First-principles data

1. ordered Sn<sub>0.25</sub>Ge<sub>0.75</sub>Te (space group C2/m, #12), uniaxial strain ∥ [100]: -2.4%: DFT-PBEsol E<sub>strain</sub> 3.209 meV atom⁻¹, σ<sub>uniaxial</sub> (tensile > 0) -1.471 GPa
2. Al<sub>2</sub>As<sub>5</sub>B<sub>2</sub>In<sub>4</sub>Sb<sub>3</sub> (space group Amm2, #38), +1.12% shear deformation between [100] and [010]: DFT (r2SCAN) E<sub>strain</sub> 0.238 meV atom⁻¹, τ 0.266 GPa
3. Cd5S2SeTe2 (space group I-4m2), -1.2% uniaxial strain along [001]: Stillinger-Weber (force field) E<sub>strain</sub> 0.756 meV atom⁻¹, σ<sub>uniaxial</sub> (tensile > 0) -0.694 GPa
4. In2SbCl (space group Pmn21), +2% uniaxial strain along [010], other dimensions held: DFT-PBEsol E<sub>strain</sub> 1.700 meV atom⁻¹, σ<sub>uniaxial</sub> (tensile > 0) 0.927 GPa
5. AgAl<sub>6</sub>CoCu<sub>2</sub> (space group P3m1, #156), +4.5% shear deformation between [1-100] and [11-20]: PET-OMAD-S (machine-learned potential) E<sub>strain</sub> 5.321 meV atom⁻¹, τ 2.528 GPa
6. Ba<sub>2</sub>O<sub>6</sub>TiZr (space group P4/mmm, #123), +2% equibiaxial strain in (001), other strain components zero: rigid-ion Morse (force field) E<sub>strain</sub> 12.96 meV atom⁻¹, average in-plane stress (tensile positive) 7.121 GPa
7. AlAsGaP (space group P3m1, #156), +1% (0001) biaxial strain: GFN1-xTB (tight binding) E<sub>strain</sub> 1.940 meV atom⁻¹, average in-plane stress (tensile positive) 1.366 GPa
8. indium gallium zinc oxide (space group R3m, #160), +2% equibiaxial strain in (0001), other strain components zero: DFT-PBEsol E<sub>strain</sub> 10.13 meV atom⁻¹, average in-plane stress (tensile positive) 6.982 GPa
9. ordered AlSb<sub>0.25</sub>As<sub>0.75</sub> (space group P-43m, #215), +2.25% equibiaxial strain in (001), other strain components zero: PET-MAD-S 1.6 (machine-learned potential) E<sub>strain</sub> 9.926 meV atom⁻¹, average in-plane stress (tensile positive) 2.831 GPa
10. Mo<sub>3</sub>NbW<sub>2</sub> (space group C2/m, #12), -1.6% (010) biaxial strain: PET-MAD-S 1.6 (machine-learned potential) E<sub>strain</sub> 8.839 meV atom⁻¹, average in-plane stress (tensile positive) -5.627 GPa
11. Pd2GeSi (space group Pmn21), +1.5% biaxial strain in the (001) plane, other dimensions held: MACE-MPA-0 (machine-learned potential) E<sub>strain</sub> 5.406 meV atom⁻¹, average in-plane stress (tensile positive) 3.549 GPa
12. CaCuMgS<sub>3</sub> (space group P-6, #174), uniaxial strain ∥ [0001]: +2%: MACE-MPA-0 (machine-learned potential) E<sub>strain</sub> 2.123 meV atom⁻¹, σ<sub>uniaxial</sub> (tensile > 0) 1.600 GPa
13. SnGeSi4 (space group P3m1), +0.75% uniaxial strain along [1-100]: MACE-MPA-0 (machine-learned potential) E<sub>strain</sub> 0.380 meV atom⁻¹, σ<sub>uniaxial</sub> (tensile > 0) 0.702 GPa
14. ordered Mg<sub>0.25</sub>Zn<sub>0.75</sub>Te (space group I-42m, #121), uniaxial strain ∥ [110]: +1.6%: DFT-PBEsol E<sub>strain</sub> 1.173 meV atom⁻¹, σ<sub>uniaxial</sub> (tensile > 0) 0.838 GPa
15. Ge<sub>2</sub>N<sub>4</sub>Si (space group Cc, #9), -0.5% (001) biaxial strain: DFT-PBEsol E<sub>strain</sub> 0.929 meV atom⁻¹, average in-plane stress (tensile positive) -2.259 GPa
16. AuCdPdPt (space group P2/m, #10), -1.5% (001) biaxial strain: PET-OMat-S (machine-learned potential) E<sub>strain</sub> 5.665 meV atom⁻¹, average in-plane stress (tensile positive) -3.667 GPa